Computed values

Q: What does r2SCAN+rVV10 give for HfTeS (P3m1, no. 156)?
A: The formation energy is -1.37 eV/atom.

Task: estimate the r2SCAN+rVV10 result for BiAsS₃ (Pnma, no. 62).
Answer: formation energy -0.27 eV/atom